Simulation summary

| Crystal | Case | Theory | Remark | Reaction energy with each species adsorbed separately [eV] |
|---|---|---|---|---|
| the reaction acac* → CH3C(O)CHC(CH2)O* + H* on Mo(111) | acac: acetylacetonate | r2SCAN+rVV10//rev-vdW-DF2 | not checked against measurements | -0.50 |
| the reaction Ru(tmm)(CO)3* + O* → Ru(tmm)(CO)2* + CO2* on Ru(10-11) | tmm: trimethylenemethane | optB88-vdW//rev-vdW-DF2 | this method puts whole depositions too far uphill | 0.39 |